compound, symmetry, case, functional, remark, result
amorphous form of In2O3, -, "In atom (bonded to 5 O; 3.10 Å from the defect) at interstitial H (charge +1; as a hydroxyl; nearest metals In at 2.6 Å, In at 2.6 Å, In at 2.6 Å, In at 3.1 Å and In at 3.5 Å)", HSE06 on r²SCAN geometries, "such values missed their lab check, which had only other elements; a learned potential made the glass", quadrupole coupling C_Q of ¹¹⁵In 229 MHz
ZrSi2, Cmcm, "(111) surface orientation, [10-1] transport direction, no grain boundaries, purely diffuse surface scattering", r²SCAN + a Boltzmann size-effect model, not checked against measurements; its bulk resistivity comes from a calculation that missed its lab check, square-wire resistivity at 295 K (5 nm wide) 39.8 μΩ cm; square-wire resistivity at 295 K (10 nm wide) 26.7 μΩ cm; square-wire resistivity at 295 K (20 nm wide) 19.8 μΩ cm
InGaZnO4 in a low-density amorphous state at 4.75 g/cm³, -, "O atom (bonded to 1 In, 1 Ga and 1 Zn; to 2 In, 1 Ga and 1 Zn without the defect; 3.29 Å from the defect) at an O vacancy (charge +2; the missing O was bonded to 2 In and 2 Zn; nearest metals Zn at 1.9 Å, Zn at 2.3 Å, In at 2.3 Å, In at 3.0 Å and Zn at 3.3 Å)", LAK on r²SCAN geometries, "such values missed their lab check; a learned potential made the glass; the structure isn't a minimum in HSE06; includes a lasting rearrangement of the glass; the sign means little, as η is near 1", quadrupole coupling C_Q of ¹⁷O -4.19 MHz
free pair of neutral helium and copper atoms, -, "zero of energy at infinitely separated atoms, lowest electronic state obtained", scalar-relativistic CCSD(T), not checked against measurements, interaction energy (2 Å apart) 0.336 eV; interaction energy (2.2 Å apart) 0.220 eV; interaction energy (2.4 Å apart) 0.140 eV; interaction energy (2.6 Å apart) 0.086 eV; interaction energy (2.8 Å apart) 0.051 eV